Computed values

With r2SCAN, we obtain for FeIr2Pt (I-4m2) a second-order elastic constant C11 of 416 GPa, a second-order elastic constant C12 of 249 GPa, a second-order elastic constant C13 of 204 GPa, a second-order elastic constant C33 of 455 GPa, a second-order elastic constant C44 of 174 GPa and a second-order elastic constant C66 of 180 GPa. With r²SCAN+rVV10, we obtain for C20H28N2O4 (P-1) a second-order elastic constant C24 of -7.6 GPa, a second-order elastic constant C25 of 0.6 GPa, a second-order elastic constant C26 of -1.5 GPa, a second-order elastic constant C34 of -4.6 GPa, a second-order elastic constant C35 of 5.4 GPa and a second-order elastic constant C36 of -3.7 GPa.